| crystal | space group | case | functional | result |
|---|---|---|---|---|
| GeSi5 | C2/m | -1.5% uniaxial strain along [010] | MACE-MPA-0 (machine-learned potential) | volume 21 Å³ per atom |
| CoZnO2 | P3m1 | - | DFT (LDA) | max. atomic spin moment ms 2.401 Bohr magnetons |
| CdCu₂SiSe₄ | #82 | - | RPBE | hole conductivity effective mass (directional harmonic mean) 0.254 m_e |
| SnGeO₃ | #12 | (001) biaxial strain, ε = -0.75% | r2SCAN+rVV10 | volume 13 Å³ per atom |